First-principles data

We ran r2SCAN + SOC on CsK2SbS4 [I-42m] and found that its valence-band spin splitting Δv is 0.00 meV and its magnitude of the conduction-band spin splitting is 0.00 meV.

We ran r2SCAN+rVV10 on Pr2H2I3Br [#156] and found that its Pr–H nearest-neighbor distance is 2.38 Å, its Pr–Br nearest-neighbor distance is 3.05 Å, its H–I nearest-neighbor distance is 3.21 Å and its Pr–I nearest-neighbor distance is 3.23 Å.

We ran r²SCAN on C18H20N2O14S2 [#2] and found that its non-SOC r2SCAN band gap is 1.48 eV.

We ran r²SCAN on Rh3S4 (rhodium sulfide) [#227] and found that its V/N is 17 Å³/atom.

We ran r2SCAN+U on SrMn6O11 (strontium manganese oxide) [#36] and found that its maximum sphere-projected spin moment is 3.65 Bohr magnetons, its average spin splitting in the highest 1 eV of occupied states is 0.005 eV and its avg. spin splitting (CBM to CBM + 1 eV) is 0.004 eV.

We ran r²SCAN on La3Ge3Si2 [Cmcm] and found that its wavelength of the dip in reflectivity is 440 nm and its R at the reflectance dip is 44 %.

We ran HSE06 on BaZnPF [#129] and found that its calculated direct band gap is 1.22 eV and its calculated electronic band gap Eg with SOC included is 1.20 eV.

We ran r²SCAN on Cr2FeZnN [P4/mmm] and found that its imaginary dielectric function ε2 (interband only) at 0.5 eV is 18, its imaginary dielectric function ε2 (interband only) at 0.75 eV is 16, its imaginary dielectric function ε2 (interband only) at 1 eV is 20, its imaginary dielectric function ε2 (interband only) at 1.25 eV is 25, its imaginary dielectric function ε2 (interband only) at 1.5 eV is 32 and its imaginary dielectric function ε2 (interband only) at 2 eV is 17.